Simulation summary

Q: What does DFT-r2SCAN give for the Mo<sub>4</sub>PtTa<sub>5</sub> (110) surface [P4/mmm] (4.6 Å thick film)?
A: The near-Fermi-level density of states (DOS, window half-width ≈ 0.2 eV) is 1.002 states/eV per atom.

Task: estimate the DFT-PBEsol result for a slab model of the (100) surface of GeMgMn (thickness ≈ 8 Å).
Answer: near-Fermi-level density of states (DOS, window half-width ≈ 0.2 eV) 0.636 states/eV per atom, spin polarisation near the Fermi level 0.91 % and largest atomic spin magnetic moment 2.667 μ_B

Task: estimate the HSE06+D3(BJ) result for Se<sub>4</sub>SnZr [C2/m].
Answer: near-Fermi-level density of states (DOS, window half-width ≈ 0.2 eV) 0.055 states/eV per atom

Q: What does optPBE-vdW give for a slab model of the (110) surface of AlCu<sub>4</sub> (slab thickness ca. 12 Å, Miller indices {210} in the underlying cubic lattice, Pt substitution at the outermost Cu positions)?
A: The near-Fermi-level density of states (DOS, window half-width ≈ 0.2 eV) is 0.324 states/eV per atom.

Q: What does HISS give for the (101) surface of Zr3PdZn2 [P4/mmm] (12.5 Å film)?
A: The near-Fermi-level density of states (DOS, window half-width ≈ 0.2 eV) is 0.487 states/eV per atom.

Q: What does mBEEF give for the AgCu<sub>2</sub> (110) surface [I4/mmm] (9.6 Å thick film)?
A: The near-Fermi-level density of states (DOS, window half-width ≈ 0.2 eV) is 0.253 states/eV per atom.

Q: What does DFT-r2SCAN give for the Au<sub>3</sub>InPd (001) surface [Cmcm] (7.9 Å thick film)?
A: The near-Fermi-level density of states (DOS, window half-width ≈ 0.2 eV) is 0.323 states/eV per atom.

Q: What does HISS give for the Co<sub>3</sub>Ni<sub>2</sub>Pd (110) surface [P4/mmm] (3.5 Å thick film) (remark: doubtful: the cells may be in different spin or electronic states, so their differences needn't come from the stated change)?
A: The near-Fermi-level density of states (DOS, window half-width ≈ 0.2 eV) is 0.158 states/eV per atom and the largest atomic spin magnetic moment is 2.516 μ_B.

Q: What does HSE12s give for Ca<sub>2</sub>CuNi<sub>3</sub>Si<sub>2</sub> [P3m1]?
A: The near-Fermi-level density of states (DOS, window half-width ≈ 0.2 eV) is 0.415 states/eV per atom.

Task: estimate the r2SCAN+SOC result for the (10-10) surface of YGa3Al2 [P-3m1] (3.9 Å film) (remark: doubtful).
Answer: near-Fermi-level density of states (DOS, window half-width ≈ 0.2 eV) 0.349 states/eV per atom

Task: estimate the DFT (LDA) result for the Rh<sub>4</sub>Ru (001) surface [I4/m] (7.5 Å thick film).
Answer: near-Fermi-level density of states (DOS, window half-width ≈ 0.2 eV) 1.721 states/eV per atom

Task: estimate the DFT-PBEsol result for the (110) face of orthorhombic YbCeSe<sub>3</sub> [Cmcm] (d<sub>slab</sub> = 15.2 Å) (remark: doubtful).
Answer: near-Fermi-level density of states (DOS, window half-width ≈ 0.2 eV) 4.459 states/eV per atom

Task: estimate the r2SCAN+D3(BJ)-ATM result for the CaCu<sub>2</sub>Ga<sub>2</sub>Sc (11-20) surface [P-3m1] (4.3 Å thick film).
Answer: near-Fermi-level density of states (DOS, window half-width ≈ 0.2 eV) 0.520 states/eV per atom

Task: estimate the vdW-DF result for the (110) surface of Ir3Rh2 [I4/mmm] (7.6 Å film).
Answer: near-Fermi-level density of states (DOS, window half-width ≈ 0.2 eV) 1.655 states/eV per atom

Q: What does DFT-PBEsol give for the (010) surface of Ru2Si [Pnma] (6.0 Å film)?
A: The near-Fermi-level density of states (DOS, window half-width ≈ 0.2 eV) is 0.954 states/eV per atom.

Task: estimate the DFT-HSE06 result for the Ba<sub>2</sub>IrO<sub>4</sub> (100) surface [I4/mmm] (4.0 Å thick film).
Answer: near-Fermi-level density of states (DOS, window half-width ≈ 0.2 eV) 0.289 states/eV per atom

Task: estimate the DFT-PBEsol result for the (001) surface of Sc2SbSe [Pmmn] (20.7 Å film).
Answer: near-Fermi-level density of states (DOS, window half-width ≈ 0.2 eV) 0.535 states/eV per atom

Q: What does r2SCAN+rVV10 give for the Co<sub>4</sub>PdSc<sub>5</sub> (110) surface [P4/mmm] (6.5 Å thick film)?
A: The near-Fermi-level density of states (DOS, window half-width ≈ 0.2 eV) is 0.838 states/eV per atom.

Task: estimate the MS-PBEl result for the (110) surface of TiTaWAl [P4mm] (9.2 Å film).
Answer: near-Fermi-level density of states (DOS, window half-width ≈ 0.2 eV) 0.750 states/eV per atom

Task: estimate the TM result for the (001) surface of AuAg3 [Cmcm] (9.4 Å film).
Answer: near-Fermi-level density of states (DOS, window half-width ≈ 0.2 eV) 0.237 states/eV per atom

Task: estimate the MVS result for Co<sub>2</sub>FePt [P4mm].
Answer: near-Fermi-level density of states (DOS, window half-width ≈ 0.2 eV) 0.831 states/eV per atom, avg. Fermi velocity v<sub>F</sub> 3.342 10⁵ m/s, spin polarisation near the Fermi level -68.65 % and largest atomic spin magnetic moment 3.087 μ_B

Q: What does DFT-PBEsol give for Co<sub>2</sub>Ge<sub>2</sub>Zr [I4/mmm]?
A: The near-Fermi-level density of states (DOS, window half-width ≈ 0.2 eV) is 0.621 states/eV per atom, the Hill-averaged shear modulus G<sub>H</sub> is 87.76 GPa, the VRH-averaged elastic modulus E is 226.3 GPa, the C11 is 270.2 GPa, the C12 is 127.5 GPa and the C13 is 130.1 GPa.

Q: What does DFT-PBEsol give for the (110) surface of Rh3Pd [P4/mmm] (7.6 Å film) (remark: doubtful)?
A: The near-Fermi-level density of states (DOS, window half-width ≈ 0.2 eV) is 1.795 states/eV per atom.

Q: What does DFT-PBEsol give for the Bi<sub>2</sub>Pd (110) surface [Fm-3m] (9.5 Å thick film) (remark: doubtful)?
A: The near-Fermi-level density of states (DOS, window half-width ≈ 0.2 eV) is 0.547 states/eV per atom.